Crystal & Symmetry & Case & Functional & Remark & Result \\
\hline
Ba₃TiO₅ & #140 & p-type conduction & r2SCAN+SOC & - & thermopower at 600 K for a doping level of 1e+18 cm⁻³ 799 uV/K; thermopower at 600 K for a doping level of 1e+19 cm⁻³ 601 uV/K; thermopower at 600 K for a doping level of 1e+20 cm⁻³ 403 uV/K; thermopower at 600 K for a doping level of 1e+21 cm⁻³ 204 uV/K \\
Zn₂SnSiAs₄ & #82 & p-type conduction & r2SCAN+SOC & The undoped crystal's own electrons and holes change the coefficient by 10 μV/K or more up to 10¹⁸ per cm³ at 900 K, and the second set's often at heavier doping and lower temperature too. Those values hang on the gap, and on giving electrons and holes the same relaxation time. r2SCAN usually makes a gap too narrow. HSE06 gives these bands a gap of 1.31 eV & thermopower at 600 K for a doping level of 1e+18 cm⁻³ 579 uV/K; thermopower at 600 K for a doping level of 1e+19 cm⁻³ 383 uV/K; thermopower at 600 K for a doping level of 1e+20 cm⁻³ 206 uV/K; thermopower at 600 K for a doping level of 1e+21 cm⁻³ 85 uV/K \\
K₂SnO₂ & #19 & n-type conduction & r2SCAN+SOC & - & thermopower at 600 K for a doping level of 1e+18 cm⁻³ -703 uV/K; thermopower at 600 K for a doping level of 1e+19 cm⁻³ -505 uV/K; thermopower at 600 K for a doping level of 1e+20 cm⁻³ -311 uV/K; thermopower at 600 K for a doping level of 1e+21 cm⁻³ -133 uV/K \\
C₈H₅N₄NaO₄ & #2 & p-type conduction & HSE06+SOC & The holes are so heavy that they may hop rather than move in bands, which the calculation assumes & thermopower at 600 K for a doping level of 1e+18 cm⁻³ 798 uV/K; thermopower at 600 K for a doping level of 1e+19 cm⁻³ 600 uV/K; thermopower at 600 K for a doping level of 1e+20 cm⁻³ 401 uV/K; thermopower at 600 K for a doping level of 1e+21 cm⁻³ 195 uV/K \\
YCrO₄F & #12 & n-type conduction & r2SCAN+SOC & - & thermopower at 600 K for a doping level of 1e+18 cm⁻³ -699 uV/K; thermopower at 600 K for a doping level of 1e+19 cm⁻³ -501 uV/K; thermopower at 600 K for a doping level of 1e+20 cm⁻³ -307 uV/K; thermopower at 600 K for a doping level of 1e+21 cm⁻³ -139 uV/K \\
Zr₂RuPtSb₂ & #122 & n-type conduction & r2SCAN+SOC & The undoped crystal's own electrons and holes change the coefficient by 10 μV/K or more up to 10¹⁸ per cm³ at 900 K, and the second set's often at heavier doping and lower temperature too. Those values hang on the gap, and on giving electrons and holes the same relaxation time. HSE06 gives these bands a gap of 1.59 eV & thermopower at 600 K for a doping level of 1e+18 cm⁻³ -683 uV/K; thermopower at 600 K for a doping level of 1e+19 cm⁻³ -486 uV/K; thermopower at 600 K for a doping level of 1e+20 cm⁻³ -293 uV/K; thermopower at 600 K for a doping level of 1e+21 cm⁻³ -133 uV/K \\
CaHgSn & #186 & n-type conduction & HSE06+SOC & - & thermopower at 600 K for a doping level of 1e+18 cm⁻³ -50 uV/K; thermopower at 600 K for a doping level of 1e+19 cm⁻³ -51 uV/K; thermopower at 600 K for a doping level of 1e+20 cm⁻³ -60 uV/K; thermopower at 600 K for a doping level of 1e+21 cm⁻³ -64 uV/K \\
Ag₂HgGeO₄ & #42 & n-type conduction & r2SCAN+SOC & The undoped crystal's own electrons and holes change the coefficient by 10 μV/K or more up to 10¹⁹ per cm³ at 300 K, up to 10²⁰ at 600 K and up to 10²⁰ at 900 K, and the second set's often at heavier doping and lower temperature too. Those values hang on the overlap, and on giving electrons and holes the same relaxation time. r2SCAN can close a real gap. HSE06 gives these bands a gap of 0.81 eV & thermopower at 600 K for a doping level of 1e+18 cm⁻³ -48 uV/K; thermopower at 600 K for a doping level of 1e+19 cm⁻³ -48 uV/K; thermopower at 600 K for a doping level of 1e+20 cm⁻³ -55 uV/K \\
KTlO₂ & #166 & n-type conduction & r2SCAN+SOC & - & thermopower at 600 K for a doping level of 1e+18 cm⁻³ -442 uV/K; thermopower at 600 K for a doping level of 1e+19 cm⁻³ -249 uV/K; thermopower at 600 K for a doping level of 1e+20 cm⁻³ -92 uV/K \\
ErS2 & P4/nmm & holes & r2SCAN+SOC & The undoped crystal's own electrons and holes change the coefficient by 10 μV/K or more up to 10²⁰ per cm³ at 300 K, up to 10²¹ at 600 K and up to 10²¹ at 900 K, and the second set's often at heavier doping and lower temperature too. Those values hang on the overlap, and on giving electrons and holes the same relaxation time. r2SCAN can close a real gap & thermopower at 600 K for a doping level of 1e+18 cm⁻³ 1 uV/K; thermopower at 600 K for a doping level of 1e+19 cm⁻³ 1 uV/K; thermopower at 600 K for a doping level of 1e+20 cm⁻³ 1 uV/K; thermopower at 600 K for a doping level of 1e+21 cm⁻³ 0 uV/K \\
BeP₂ (beryllium diphosphide) & #92 & p-type conduction & r2SCAN+SOC & - & thermopower at 600 K for a doping level of 1e+18 cm⁻³ 632 uV/K; thermopower at 600 K for a doping level of 1e+19 cm⁻³ 434 uV/K; thermopower at 600 K for a doping level of 1e+20 cm⁻³ 244 uV/K; thermopower at 600 K for a doping level of 1e+21 cm⁻³ 101 uV/K \\
Cs₃IO₅ & #63 & n-type conduction & HSE06+SOC & - & thermopower at 600 K for a doping level of 1e+18 cm⁻³ -509 uV/K; thermopower at 600 K for a doping level of 1e+19 cm⁻³ -313 uV/K; thermopower at 600 K for a doping level of 1e+20 cm⁻³ -136 uV/K; thermopower at 600 K for a doping level of 1e+21 cm⁻³ -42 uV/K \\
BaH2TeO2F4 & Pmn21 & holes & r2SCAN+SOC & The holes are so heavy that they may hop rather than move in bands, which the calculation assumes & thermopower at 600 K for a doping level of 1e+18 cm⁻³ 864 uV/K; thermopower at 600 K for a doping level of 1e+19 cm⁻³ 665 uV/K; thermopower at 600 K for a doping level of 1e+20 cm⁻³ 467 uV/K; thermopower at 600 K for a doping level of 1e+21 cm⁻³ 266 uV/K \\
CdZnSe₂ & #156 & n-type conduction & r2SCAN+SOC & - & thermopower at 600 K for a doping level of 1e+18 cm⁻³ -311 uV/K; thermopower at 600 K for a doping level of 1e+19 cm⁻³ -137 uV/K; thermopower at 600 K for a doping level of 1e+20 cm⁻³ -42 uV/K \\
Pb₂PdCl₆ & #14 & n-type conduction & HSE06+SOC & The electrons are so heavy that they may hop rather than move in bands, which the calculation assumes & thermopower at 600 K for a doping level of 1e+18 cm⁻³ -764 uV/K; thermopower at 600 K for a doping level of 1e+19 cm⁻³ -565 uV/K; thermopower at 600 K for a doping level of 1e+20 cm⁻³ -366 uV/K; thermopower at 600 K for a doping level of 1e+21 cm⁻³ -162 uV/K \\
RbCdBr3 & Pnma & electrons & HSE06+SOC & - & thermopower at 600 K for a doping level of 1e+18 cm⁻³ -443 uV/K; thermopower at 600 K for a doping level of 1e+19 cm⁻³ -249 uV/K; thermopower at 600 K for a doping level of 1e+20 cm⁻³ -90 uV/K \\